With GGA-PBEsol, we obtain for YInN2 (space group P4/mmm) (-1% uniaxial strain parallel to [110]) (remark: doubtful) a mean density of states in a window of roughly ±0.2 eV centred on EF of 0.034 states/eV per atom.
With GGA-PBEsol, we obtain for NiAg (space group P-6m2) (remark: doubtful) a mean density of states in a window of roughly ±0.2 eV centred on EF of 1.087 states/eV per atom and an electron spin polarization in an energy window around EF of -47.39 %.
Calculations on NbTi3C4 (space group Pmmm) with GGA-PBE (remark: doubtful: the k-mesh, or the interpolation on it, may be too coarse) yield a mean density of states in a window of roughly ±0.2 eV centred on EF of 0.242 states/eV per atom.
With GGA-PBE, we obtain for Cd3Bi2 (space group Pn-3m) (remark: doubtful) a mean density of states in a window of roughly ±0.2 eV centred on EF of 0.393 states/eV per atom.
With vdW-DF2, we obtain for AuInO2 (space group P4/mmm) a mean density of states in a window of roughly ±0.2 eV centred on EF of 0.412 states/eV per atom and an average electron speed at the Fermi level of 2.595 10⁵ m/s.
Calculations on zinc germanium nitride (space group Ima2) (under 5 GPa) with vdW-DF-cx yield a mean density of states in a window of roughly ±0.2 eV centred on EF of 0.114 states/eV per atom.
With PBE+D3(BJ), we obtain for 2H-tantalum disulfide a mean density of states in a window of roughly ±0.2 eV centred on EF of 0.747 states/eV per atom.
Calculations on tellurium (space group Pm-3m) with WC+SOC yield a mean density of states in a window of roughly ±0.2 eV centred on EF of 0.578 states/eV per atom and an average electron speed at the Fermi level of 14.17 10⁵ m/s.
With r²SCAN, we obtain for TaWMo2 (space group P2/m) ((001)-plane biaxial strain: -1%) a mean density of states in a window of roughly ±0.2 eV centred on EF of 0.387 states/eV per atom and an average electron speed at the Fermi level of 7.706 10⁵ m/s.
With GGA-PBE, we obtain for InAlNSb (space group R3m) (-2.25% uniaxial strain along [1-100], other dimensions held) a mean density of states in a window of roughly ±0.2 eV centred on EF of 0.243 states/eV per atom and a σ (uniaxial, tension positive) of -1.914 GPa.
Calculations on an isolated sheet of CdSiSeTe2 (εyy = +1%, other strain components zero, y in-plane and ⊥ shortest lattice vector) with WC (remark: doubtful) yield a mean density of states in a window of roughly ±0.2 eV centred on EF of 0.377 states/eV per atom.
With GGA-PBE, we obtain for LaLi2 (space group P6/mmm) a mean density of states in a window of roughly ±0.2 eV centred on EF of 1.044 states/eV per atom, an average electron speed at the Fermi level of 3.543 10⁵ m/s, a G_Hill of 11.50 GPa, an E_VRH of 29.09 GPa, a C11 of 34.47 GPa and a C12 of 15.02 GPa.